Computed values

crystal & case & theory & remark & log10 of the equilibrium fractional coverage by the intact molecule, ignoring reactions (250 °C) \\
\hline
pristine W(110) & tricarbonyl(trimethylenemethane)ruthenium adsorbed on a full inhibitor layer of butanethiol (bound by BuSH → C4H9S* + ½ H2; 6.1 per nm²), 1.48 nm² cell, gas at 10 Pa & transition-state theory on rev-vdW-DF2//r2SCAN+rVV10 & not checked against measurements; with estimated vibrations & -12.0 \\
amorphous SiO$_{2}$ with 4.1 OH/nm² & bis(ethylcyclopentadienyl)ruthenium adsorbed on a full inhibitor layer of (dimethylamino)dimethyl(octyl)silane (bound by SiMe2(nOct)(NMe2) + H* → SiC10H23* + C2H7N; 2.8 per nm²), 1.45 nm² cell, gas at 10 Pa & transition-state theory on HSE06-D3(BJ)//r2SCAN+rVV10 & not checked against measurements; one patch of a glass that a learned potential made; the slab has a lower form; with estimated vibrations & -4.8 \\
bare Ru(10-10) & HfCl4 adsorbed on a full inhibitor layer of aniline (bound by aniline → C6H6N* + ½ H2; 3.3 per nm²), less one molecule per cell,, 0.92 nm² cell, gas at 10 Pa & transition-state theory on r2SCAN+rVV10 & not checked against measurements; r2SCAN+rVV10's magnetism here may be an artefact; with estimated vibrations & 0.0 \\
TiN(111), with a full layer of O in the places of the next N, and H on one O in three & HfCl4 adsorbed on a full inhibitor layer of 3-hexyne (bound by hexyne + H* → C6H11*; 3.1 per nm²), less one molecule per cell,, 1.62 nm² cell, gas at 10 Pa & transition-state theory on optB88-vdW//r2SCAN+rVV10 & not checked against measurements; with estimated vibrations & -6.8 \\
amorphous HfO2 with 6.7 OH per nm² & HfCl4 adsorbed on a full inhibitor layer of benzoic acid (bound by PhCOOH + OH* → C7H5O2* + H2O; 5.0 per nm²), 1.19 nm² cell, gas at 10 Pa & transition-state theory on optB88-vdW//r2SCAN+rVV10 & not checked against measurements; one patch of a glass that a learned potential made; with estimated vibrations & -8.0 \\